- TiNb3Re2B4(102) slab [#38]: r²SCAN surface energy 3.4 J m-2
- NaBa4Cu3S4F4(112) slab [#111]: r²SCAN surface energy 0.4 J m-2
- Zr5Al13Ge2 [I4/m], (110) surface: r²SCAN surface energy 1.7 J m-2
- NiGe2(101) slab [#58], spin-paired calculation: r²SCAN surface energy 1.0 J m-2
- SrCaAlTaO6(110) slab [#216]: r²SCAN surface energy 1.6 J m-2
- CsHf3ZrN5(0001) slab [#160]: r2SCAN+rVV10 surface energy 0.2 J m-2
- Cd16Zn15InPTe31 [Cm], (11-1) surface: r²SCAN surface energy 0.3 J m-2
- pure-silica chabazite (SiO2) [R-3m], (10-14) surface: r2SCAN+rVV10 (remark: may be polar) surface energy 1.1 J m-2 [experiment: SiO2 (phase not stated): mean surface energy 0.287 J/m² (surface free energy in vacuo)]
- Y6Pt7Ag(4-3-11) slab [#148]: r²SCAN surface energy 1.2 J m-2
- TlAgCd2Se4(102) slab [#82]: r²SCAN surface energy 0.3 J m-2
- LiCaLaWO6(10-1) slab [#7]: r²SCAN surface energy 0.9 J m-2
- YPd4Cu6Au2(10-1) slab [#8]: r²SCAN surface energy 1.5 J m-2
- AcCdSbSe(102) slab [#59]: r2SCAN+rVV10 surface energy 0.7 J m-2
- MgBeTe2 [I-42d], (114) surface: r2SCAN+rVV10 surface energy 0.7 J m-2
- CuPS(011) slab [#62]: r²SCAN surface energy 0.5 J m-2
- ReN2H(10-10) slab [#186]: r2SCAN+rVV10 surface energy 2.6 J m-2
- YMn2B2C(112) slab [#139]: r²SCAN surface energy 1.5 J m-2
- Ti6InGa [Pm-3], (100) surface: PBEsol surface energy 2.0 J m-2
- Zr5CSb3 [P63/mcm], (21-30) surface: PBEsol surface energy 1.4 J m-2
- Mn2FeN3(103) slab [#139]: r²SCAN surface energy 1.8 J m-2
- (CS2)(S12) [#166], (12-32) surface plane: r2SCAN+rVV10 surface energy 0.1 J m-2
- alpha-AgSbS2(31-2) slab [#15]: r2SCAN+rVV10 surface energy 0.5 J m-2
- Li2CaMo6Se8(010) slab [#1]: r²SCAN surface energy 0.4 J m-2
- ScTe [Fm-3m], (100) surface: r2SCAN+rVV10 surface energy 0.4 J m-2